compound; case; functional; remark; mixing energy relative to isostructural GeSb2SeTe3 and GeSb2STe3 sheets [meV per atom]
Ge3Sb6SeS2Te9; freestanding sheet; PET-OMat-S (machine-learned potential); doubtful: the cell and its end members may not have kept one structure; 1.847